First-principles data

With r2SCAN ΔSCF on r2SCAN+rVV10 geometries, we obtain for a surface O atom (bonded to 3 Zn, and to Zn of the adsorbate; level with the adsorbate-free surface's top heavy atom) beside the adsorbed product of the step O-H* + ZnEt2 → O-ZnEt* + C2H6 on hydroxyl-terminated wurtzite ZnO(0001) with bridging OH at a surface density of 5.6 nm⁻² (adsorbed at an areal density of 0.92/nm²) (remark: its lab check passed, but had no case like this; the slab has an unscreened polarization field; the product may have lower forms) an O 1s core-level shift from the substrate line (final-state part only) of -0.12 eV.